Compound & Symmetry & System & Functional & Remark & Result \\
\hline
bare Mo(110) & - & band of the Mo-O stretch of O bonded to Mo (one mode per cell) at the reacting site after the step MoOCl4 → MoOCl3* + Cl*, 1.1 nm² cell & rev-vdW-DF2 & the product may have lower forms & average length of the stretching bonds 1.702 angstrom \\
Al(N(CH3)3) adsorbed on Al-terminated D023-ZrAl3(110) & - & - & r2SCAN+rVV10//rev-vdW-DF2 & the same calculation in rev-vdW-DF2 missed its lab check & formation energy relative to Al(s), CH4(g), NH3(g) and H2(g) 2.03 eV \\
Si-I & - & substitutional Zn adjacent to a C interstitial, spin magnetic moments of 1 and 0 μB in charge states -1 and -2, respectively, metastable in charge state -1 & DD-r2SCAN & the same atoms are lower as another defect; such values missed their lab check & luminescence band width at 0 K for capture of a hole by the defect with charge -2 0.13 eV \\
gaseous Sc(allyl)3 & - & name: tris(allyl)scandium & G0W0@ωB97X-D3(BJ)//ωB97X-D3(BJ) & not checked against measurements & binding energy of occupied level 7 counted down from the HOMO, degenerate levels counted once 13.2 eV; binding energy of occupied level 8 counted down from the HOMO, degenerate levels counted once 14.6 eV; binding energy of occupied level 9 counted down from the HOMO, degenerate levels counted once 16.1 eV; binding energy of occupied level 10 counted down from the HOMO, degenerate levels counted once 18.4 eV; binding energy of occupied level 11 counted down from the HOMO, degenerate levels counted once 21.4 eV; binding energy of occupied level 12 counted down from the HOMO, degenerate levels counted once 24.9 eV \\
β-Si3N4 & P63/m & vanadium-on-Si substitution, defect charge +1, concentration 1e20 cm⁻³, carrier-phonon scattering not included & r2SCAN + T-matrix and Boltzmann transport & this method missed its lab check on dopants that give free carriers; the defect's scattering is probably a little low; this method makes the pure crystal's conductivity far too high & mean phonon relaxation rate due to defect scattering at 2 THz 0.43 ns⁻¹; mean phonon relaxation rate due to defect scattering at 3 THz 4.8 ns⁻¹; mean phonon relaxation rate due to defect scattering at 4 THz 9.9 ns⁻¹; mean phonon relaxation rate due to defect scattering at 6 THz 92 ns⁻¹; mean phonon relaxation rate due to defect scattering at 8 THz 94 ns⁻¹; mean phonon relaxation rate due to defect scattering at 12 THz 76 ns⁻¹ \\
LiNbO3-type TaLiO3 & - & Ba-on-Li substitution & r2SCAN & - & number of unpaired spins in charge state +1 0.0; number of unpaired spins in charge state 0 1 \\
cluster of 2 antimony atoms on the otherwise adsorbate-free (110) face of rutile TiO2 & - & lowest-lying isomer found, unreacted with the support & rev-vdW-DF2 & the same calculation in r2SCAN+rVV10 missed its lab check; depends on the slab's thickness & E_b/n relative to isolated adatoms (positive = attractive) 0.55 eV; energy required to detach a single atom from the cluster onto the bare surface as an isolated adatom 1.11 eV; energy released per atom on forming the adsorbed cluster from free gas-phase atoms (positive if exothermic) 2.13 eV \\
amorphous In-Ga-Zn oxide (In:Ga:Zn = 3:1:2) & - & O atom (bonded to 2 In and 2 Ga; 2.71 Å from the defect) at an O vacancy holding one H (charge +1; as H on metal; the missing O was bonded to 3 In and 1 Ga; nearest metals Ga at 1.9 Å, In at 2.2 Å, In at 2.3 Å, In at 2.7 Å and Zn at 3.0 Å) & r2SCAN & such values missed their lab check; a learned potential made the glass & ¹⁷O quadrupole coupling constant (C_Q) 2.42 MHz; asymmetry parameter of the nuclear quadrupole interaction 0.80 \\
hydroxylated rutile SnO2(110) with 4.7 terminal OH and 4.7 bridging OH per nm² & - & reaction O-SnBr3* + H2O → O-SnBr2(OH)* + HBr (co-reactant's ligand exchange; following O-H* + SnBr4 → O-SnBr3* + HBr; the grafted Sn is bonded to one O and one OH of the surface), 1.29 nm² surface cell & r2SCAN+rVV10 & sensitive to the slab's thickness & TS distance between the H and Br atoms that become bonded 1.58 angstrom; TS distance between the Sn and O atoms that become bonded 2.11 angstrom; d(O–H) at the TS (bond cleaved) 1.38 angstrom; d(Sn–Br) at the TS (bond cleaved) 3.51 angstrom; lower bound on ν_imag at the transition state 147 cm^-1 \\
H interstitial near the HfO2/GaN(0001) interface & - & in GaN, 2.5 Å from the Ga-face GaN(0001)/HfO2 interface (no. 1), bonded to 1 N for q = +1 and 3 Ga for q = -1 & HSE06 & one site in one model; one charge is only metastable; this method missed its lab check & +1/0 trap level above the GaN valence band edge 3.79 eV; (+1/0) charge transition level below the CBM of GaN -0.58 eV; +1/0 CTL referenced to the VBM of amorphous HfO2 4.87 eV; trap level (+1/0) below E_C of a-HfO2 0.68 eV \\
N on O's site near the interface of SiO2 on the polar faces of GaN & - & 1.2 Å into the amorphous SiO2 from interface 2, the N face, (000-1), of GaN against SiO2, at a site bonded to 2 Si & HSE06 & one site in one model; one charge is only metastable; includes a wider rearrangement of the stack; not converged with the cell's size; this method missed its lab check & +3/+2 trap level above the GaN valence band edge -0.67 eV; (+3/+2) charge transition level below the CBM of GaN 3.88 eV; +3/+2 CTL referenced to the VBM of amorphous SiO2 0.38 eV; trap level (+3/+2) below E_C of a-SiO2 7.09 eV \\
Al2Cu & I4/mcm & vacancy-assisted Ir migration, from Ir_Al plus V_Al, ground-state pair has Ir moved to the Cu sublattice, rich-limit chemical potentials from the elements or vanishing vacancy formation energy, competing compounds neglected & RPBE on r2SCAN geometries & the same calculation in r2SCAN missed its lab check; a lower, disordered structure isn't counted; diffusion in real samples may be far faster & activation energy of diffusion with equilibrium vacancies, Cu-rich 1.70 eV; activation energy of diffusion with equilibrium vacancies, Al-rich 1.93 eV \\
Ga-Zn-O in the amorphous phase (Ga:Zn at. ratio 2:1) & - & O atom (bonded to 2 Ga and 1 Zn; 3.26 Å from the defect) at an O vacancy (charge 0; the missing O was bonded to 3 Ga; nearest metals Ga at 1.3 Å, Ga at 1.8 Å, Ga at 2.9 Å, Zn at 3.4 Å and Ga at 3.5 Å) & r2SCAN & not checked against measurements; a learned potential made the glass; includes a lasting rearrangement of the glass; with the core hole its sign may differ & O 1s XPS binding energy shift (initial-state approximation) referenced to the mean of all O sites in the defect-free film 0.28 eV; initial-state ΔBE(O 1s) vs. the same atom without the defect 0.30 eV \\
In-Ga-O in the amorphous phase (In:Ga at. ratio 3:1) & - & O atom (bonded to 4 In; 3.21 Å from the defect) at interstitial H (charge -1; as H on metal; nearest metals In at 1.7 Å, In at 2.1 Å, In at 2.9 Å, Ga at 3.0 Å and In at 3.6 Å) & LAK on r2SCAN geometries & such values missed their lab check; a learned potential made the glass; usually not the lowest form at this charge; includes a lasting rearrangement of the glass & ¹⁷O quadrupole coupling constant (C_Q) -2.00 MHz \\
Al7ScN8 & Cm & Mo interstitial, atomically ordered alloy & DD-RSH-CAM & - & shortest Mo–N bond length, q = -3 2.15 angstrom \\
In-Ga-O in the amorphous phase (In:Ga at. ratio 1:2) & - & O atom (neighbours Ga at 1.84 Å (which has 4 O), Ga at 1.91 Å (5 O), Ga at 1.93 Å (3 O); 2.57 Å from the defect) at an O vacancy with one H 2.4 Å away (charge 0; as H on metal; the missing O was bonded to 2 In and 1 Ga; the metals nearest to the vacant site are Ga at 1.7 Å, In at 2.0 Å, In at 2.6 Å, In at 3.1 Å and Ga at 3.5 Å) & LAK on r2SCAN geometries & a learned potential made the glass; this form is never the stable one in HSE06 & N_s↑ − N_s↓ in the atom's PAW sphere 0.007 electrons; p-orbital spin population in the atom's PAW sphere 0.050 electrons \\
stibnite Sb2S3 & Pnma & Ga-on-Sb substitution, Wyckoff position 4c, coordinated by 5 S at an average distance of 2.70 Å & HSE06 & a charge may not be stable; a lower state may be missing & (0/2-) thermodynamic transition level above the valence band edge 1.55 eV; (0/2-) thermodynamic transition level below the conduction band edge 0.29 eV \\
gas-phase ligand exchange between Mo(N(CH3)2)4 and SiH2I2 giving Mo(N(CH3)2)3I and SiH2IN(CH3)2 & - & - & ωB97X-D3(BJ) & - & interatomic distance R(Mo-I) of the newly created bond in the first product 2.64 angstrom; Mayer bond order of the new Mo-I bond in the first product 1.00; Mo Hirshfeld charge (first product) 0.56 e; Si–N internuclear separation for the new bond in the second-listed product 1.70 angstrom; Mayer bond order (MBO) of the newly formed Si–N bond in the second product 1.20; Hirshfeld atomic charge of Si in the second reaction product 0.32 e \\
Cu & Fm-3m & (111) cleavage through a layer of substitutional Bi on Cu sites, 1 Bi per primitive in-plane unit cell (planar density 18.09 × 10¹⁴ cm⁻²), electrically neutral cell, fracture plane between layers originally 2.06 Å apart & RPBE on rescaled r2SCAN geometries & not checked against measurements; the guests by themselves already part the crystal & relaxed W_sep (total for the two surfaces) 0.578 J/m^2 \\
tetragonal HfO2 & - & vanadium-on-Hf substitution & HSE06 & less sure for a partly filled d or f shell; the host's gap may be too narrow; this method missed its lab check & (1-/2-) thermodynamic transition level above the valence band edge 4.81 eV; (1-/2-) thermodynamic transition level below the conduction band edge 1.53 eV \\
CH3CHC_ad → CH2CHC_ad + H_ad on the (010) facet of ScSi terminated by both Sc and Si (axis lengths c < a < b) & - & - & harmonic transition-state theory on r2SCAN+rVV10//rev-vdW-DF2 & the same calculation in rev-vdW-DF2 missed its lab check on barriers & log10(k_f/s⁻¹) at 200 °C 4.3; log10(k_f/s⁻¹) at 300 °C 5.9; log10(k_f/s⁻¹) at 400 °C 7.0; common logarithm of the rate constant of the back reaction in s⁻¹ per site, at 300 °C and unit coverages 4.7 \\
amorphous In-Ga-Zn oxide (In:Ga:Zn = 1:2:1) & - & Zn atom (bonded to 5 O at 1.98 to 2.16 Å), defect-free, quenched sample 5 & LAK on r2SCAN geometries & such values missed their lab check; a learned potential made the glass & zinc-67 quadrupolar coupling C_Q -13.4 MHz \\
gaseous Ir2(cod)2Cl2 & - & from the crystal with space group Pbca, 8 formula units per primitive cell & rev-vdW-DF2 & - & μ 2.93 D; mean bond length ⟨d(Ir–Cl)⟩ 2.402 angstrom; mean bond length ⟨d(Ir–C)⟩ 2.110 angstrom; average distance between bridged Ir atoms 2.905 angstrom \\
Pt(CH3)2(CO)2* + O* → Pt(CH2)(CH3)(CO)2* + OH* step on the (111) surface of Pt & - & - & harmonic transition-state theory on optB88-vdW//rev-vdW-DF2 & the same calculation in rev-vdW-DF2 missed its lab check on barriers & 200 °C forward rate constant per site at unit coverages, log10(k/s⁻¹) -2.6; 300 °C forward rate constant per site at unit coverages, log10(k/s⁻¹) 0.0; 400 °C forward rate constant per site at unit coverages, log10(k/s⁻¹) 1.9 \\
V_O near the a-Al2O3/1L-WSe2 interface & - & 4.3 Å deep in the a-Al2O3 layer measured from interface 2, bonded to 3 Al & HSE06+D3(BJ) & one site in one model; this method missed its lab check & isotropic 27Al hyperfine splitting constant of the atom bearing the most spin density, in the +1 charge state 628.6 MHz \\
gaseous WCl5(C2H4) & - & name: pentachloro(ethylene)tungsten & binary-encounter-Bethe (BEB) theory on G0W0 levels//ωB97X-D3(BJ) & not checked against measurements & Maxwellian electron-impact ionization rate coefficient at T_e = 2 eV 6.5e-16 m³/s; Maxwellian electron-impact ionization rate coefficient at T_e = 3 eV 5.7e-15 m³/s; Maxwellian electron-impact ionization rate coefficient at T_e = 5 eV 3.9e-14 m³/s; Maxwellian electron-impact ionization rate coefficient at T_e = 10 eV 2e-13 m³/s \\
gas-phase protolysis Pt(acac)2 + HN(CH3)2 → Pt(N(CH3)2)(acac) + Hacac & - & Hacac: acetylacetone (enol), acac: acetylacetonate & PBE0-D3(BJ)//ωB97X-D3(BJ) & the same calculation in ωB97M-V missed its lab check on transition metals' reaction enthalpies; a species has a lower, rearranged form & enthalpy of reaction at 298 K 132.2 kJ/mol \\
amorphous In-Ga-Zn oxide (In:Ga:Zn = 2:1:2) & - & H atom (neighbours Zn at 1.54 Å (which has 3 O); nearest O at 2.96 and 2.96 Å) at an O vacancy with one H 2.2 Å away (charge -1; as H on metal; the missing O was bonded to 1 In and 3 Zn; the metals nearest to the vacant site are Zn at 1.5 Å, In at 1.9 Å, Zn at 2.4 Å, Zn at 2.5 Å and Zn at 3.7 Å) & r2SCAN & such values missed their lab check, which had only other elements; a learned potential made the glass; metals trap two of the electrons, and in HSE06 such forms are almost never as stable as charge +1 & ²H quadrupole coupling C_Q (eQV_zz/h) 0.070 MHz; asymmetry parameter of the nuclear quadrupole interaction 0.01 \\
ZrSiO4 & I41/amd & B on Si's site & HSE06 & the host's gap may be too narrow; not checked against measurements & (1+/1-) thermodynamic transition level above the valence band edge 1.15 eV; (1+/1-) thermodynamic transition level below the conduction band edge 5.31 eV \\
N2O* → NO* + N* on Ir(111) precovered with 9.7 O/nm² & - & surface cell area 1.03 nm² & harmonic transition-state theory on optB88-vdW//rev-vdW-DF2 & the same calculation in rev-vdW-DF2 missed its lab check on clean surfaces' barriers; the layer rearranges into a higher form than its reference, and a lower one may exist; the search may have missed a lower arrangement of the layer & log10(k_f/s⁻¹) at 200 °C -4.6; log10(k_f/s⁻¹) at 300 °C -1.9; log10(k_f/s⁻¹) at 400 °C 0.0; common logarithm of the rate constant of the back reaction in s⁻¹ per site, at 300 °C and unit coverages 6.9; decadic logarithm of the reactive sticking coefficient at 300 °C in the absence of blocking by the layer -13.7 \\
CoSi2 & Fm-3m & fluorite, sheared on the (110) plane in the [1-10] direction, all other stresses relaxed to zero & r2SCAN & - & change in volume when sheared to 1.4% strain 0.0 %; change in volume when sheared to 3.5% strain 0.0 %; change in volume when sheared to 7% strain 0.1 %; change in volume when sheared to 10.5% strain 0.3 %; change in volume when sheared to 14% strain 0.6 %; change in volume when sheared to 17.5% strain 0.9 % \\
layered hexagonal (held flat) GaN with Zn on 8.33% of the cation sites and Zr on 8.33% of the cation sites & - & clamped to the wurtzite phase's (0001) plane at 0% biaxial strain, one quasi-random Ga40Zn4Zr4N48 cell & HSE06 on r2SCAN+rVV10 geometries & this method missed its lab check & calculated band gap E_g (counting any defect levels) 2.75 eV \\